| Formula | Case | Functional | Result |
|---|---|---|---|
| Al0.67Sc0.33N in the flat-layer P6_3/mmc-type hexagonal structure (planarity imposed), 2.08% of cation sites occupied by B | zero stress, one Al31Sc16BN48 special quasirandom structure (SQS) | r2SCAN+rVV10 | average effective coordination number of N 4.2; mean interatomic distance from N to its bonded neighbors 1.976 Å |
| wurtzite-type Ga0.75Sc0.25N with aluminum substituted on 33.3% of the cation sites | zero stress, one Ga20Al16Sc12N48 special quasirandom structure (SQS) | r2SCAN+rVV10 | average effective coordination number of N 3.9; mean interatomic distance from N to its bonded neighbors 1.956 Å |
| Ca/Hf co-substituted GaN in the layered hexagonal phase, kept flat, with cation-site fractions of 16.7% and 16.7%, respectively | zero stress, one Ga32Ca8Hf8N48 special quasirandom structure (SQS) | r2SCAN+rVV10 | average effective coordination number of N 3.8; mean interatomic distance from N to its bonded neighbors 2.038 Å |
| Mg,O-codoped wurtzite Al0.67Sc0.33N with 8.33% of the cation sites occupied by Mg and 8.33% of the anion sites by O | zero stress, one Al28Sc16Mg4N44O4 special quasirandom structure (SQS) | r2SCAN+rVV10 | average effective coordination number of N 3.8; mean interatomic distance from N to its bonded neighbors 1.951 Å; average effective coordination number of O 3.8; mean interatomic distance from O to its bonded neighbors 2.012 Å |
| wurtzite Al0.83Sc0.17N with Ga on 16.7% of the cation sites | stress-free, one quasi-random Al32Sc8Ga8N48 cell | r2SCAN+rVV10 | average effective coordination number of N 3.9; mean interatomic distance from N to its bonded neighbors 1.924 Å |
| wurtzite GaN with Ca on 33.3% of the cation sites and Ta on 16.7% of the cation sites | stress-free, one quasi-random Ga24Ca16Ta8N48 cell | r2SCAN+rVV10 | average effective coordination number of N 3.1; mean interatomic distance from N to its bonded neighbors 1.991 Å |
| zb-AlN:Zn,Si with Zn on 12.5% and Si on 12.5% of cation sites | zero stress, one Al36Zn6Si6N48 special quasirandom structure (SQS) | r2SCAN+rVV10 | average effective coordination number of N 3.8; mean interatomic distance from N to its bonded neighbors 1.873 Å |
| Zn/Si co-substituted AlN in the layered hexagonal phase, kept flat, with cation-site fractions of 8.33% and 8.33%, respectively | in-plane cell vectors of the wurtzite phase's (0001) plane scaled by -1% biaxial strain, one special quasi-random Al40Zn4Si4N48 cell | r2SCAN+rVV10 | average effective coordination number of N 3.3; mean interatomic distance from N to its bonded neighbors 1.792 Å |
| Ta,N-codoped monoclinic HfO2 (P21/c) with Ta on 6.25% of cation sites and N on 3.12% of anion sites | zero stress, one Hf30Ta2O62N2 special quasirandom structure (SQS) | r2SCAN+rVV10 | average effective coordination number of N 3.6; mean interatomic distance from N to its bonded neighbors 2.114 Å |
| Ga0.75Sc0.25N in the flat-layer P6_3/mmc-type hexagonal structure (planarity imposed), 16.7% of cation sites occupied by In | zero stress, one Ga28Sc12In8N48 special quasirandom structure (SQS) | r2SCAN+rVV10 | average effective coordination number of N 4.0; mean interatomic distance from N to its bonded neighbors 2.048 Å |
| zb-Ga0.75Sc0.25N:La with La on 4.17% of cation sites | zero stress, one Ga34Sc12La2N48 special quasirandom structure (SQS) | r2SCAN+rVV10 | average effective coordination number of N 3.8; mean interatomic distance from N to its bonded neighbors 1.990 Å |
| wurtzite GaN co-doped with Ca (16.7% of cation sites) and Ti (16.7% of cation sites) | zero stress, one Ga32Ca8Ti8N48 special quasirandom structure (SQS) | r2SCAN+rVV10 | average effective coordination number of N 3.5; mean interatomic distance from N to its bonded neighbors 1.962 Å |
| zinc blende GaN with Zn on 4.17% of the cation sites and Hf on 4.17% of the cation sites | stress-free, one quasi-random Ga44Zn2Hf2N48 cell | r2SCAN+rVV10 | average effective coordination number of N 4.0; mean interatomic distance from N to its bonded neighbors 1.952 Å |
| layered hexagonal (held flat) Al0.75Sc0.25N with Y on 16.7% of the cation sites | clamped to the wurtzite phase's (0001) plane at -3% biaxial strain, one quasi-random Al28Sc12Y8N48 cell | r2SCAN+rVV10 | average effective coordination number of N 3.1; mean interatomic distance from N to its bonded neighbors 1.893 Å |
| wurtzite GaN co-doped with Sr (4.17% of cation sites) and Hf (4.17% of cation sites) | zero stress, one Ga44Sr2Hf2N48 special quasirandom structure (SQS) | r2SCAN+rVV10 | average effective coordination number of N 3.9; mean interatomic distance from N to its bonded neighbors 1.956 Å |
| Al0.67Sc0.33N in the flat-layer P6_3/mmc-type hexagonal structure (planarity imposed), 4.17% of cation sites occupied by La | zero stress, one Al30Sc16La2N48 special quasirandom structure (SQS) | r2SCAN+rVV10 | average effective coordination number of N 4.3; mean interatomic distance from N to its bonded neighbors 2.023 Å |
| layered hexagonal (held flat) GaN with Ca on 12.5% of the cation sites and Si on 12.5% of the cation sites | stress-free, one quasi-random Ga36Ca6Si6N48 cell | r2SCAN+rVV10 | average effective coordination number of N 3.5; mean interatomic distance from N to its bonded neighbors 1.945 Å |
| wurtzite AlN with Ca on 16.7% of the cation sites and Si on 16.7% of the cation sites | (0001) film at -1% biaxial strain, one quasi-random Al32Ca8Si8N48 cell | r2SCAN+rVV10 | average effective coordination number of N 3.3; mean interatomic distance from N to its bonded neighbors 1.862 Å |
| zb-AlN:Ca,Hf with Ca on 4.17% and Hf on 4.17% of cation sites | zero stress, one Al44Ca2Hf2N48 special quasirandom structure (SQS) | r2SCAN+rVV10 | average effective coordination number of N 3.9; mean interatomic distance from N to its bonded neighbors 1.904 Å |
| In-doped rocksalt Al0.75Sc0.25N with 8.33% of the cation sites substituted | zero stress, one Al32Sc12In4N48 special quasirandom structure (SQS) | r2SCAN+rVV10 | average effective coordination number of N 5.7; mean interatomic distance from N to its bonded neighbors 2.099 Å |
| cubic rocksalt (B1) GaN with magnesium and silicon substituting 4.17% and 4.17% of the cations, respectively | zero stress, one Ga44Mg2Si2N48 special quasirandom structure (SQS) | r2SCAN+rVV10 | average effective coordination number of N 5.9; mean interatomic distance from N to its bonded neighbors 2.094 Å |
| zinc blende Al0.83Sc0.17N with In on 12.5% of the cation sites | stress-free, one quasi-random Al34Sc8In6N48 cell | r2SCAN+rVV10 | average effective coordination number of N 3.8; mean interatomic distance from N to its bonded neighbors 1.942 Å |
| zinc blende AlN with Mg on 4.17% of the cation sites and Ti on 4.17% of the cation sites | stress-free, one quasi-random Al44Mg2Ti2N48 cell | r2SCAN+rVV10 | average effective coordination number of N 4.0; mean interatomic distance from N to its bonded neighbors 1.897 Å |
| layered hexagonal (held flat) Al0.75Sc0.25N with Zr on 6.25% of the cation sites and compensating vacancies on 2.08% of the cation sites | stress-free, one quasi-random Al32Sc12Zr3N48 cell | r2SCAN+rVV10 | average effective coordination number of N 4.4; mean interatomic distance from N to its bonded neighbors 2.004 Å |